First-principles data

Formula  Space group  Functional  r²SCANh bandgap E_g [eV]  E_g,dir − E_g (r2SCANh) [eV]
CuFeSe2  I-42d  r2SCANh  1.24  0.11